DFT-HSE06 gives Cu$_{2}$InBSe$_{4}$ [I$\bar{4}$, tetragonal] a calculated band gap of 1.75 eV.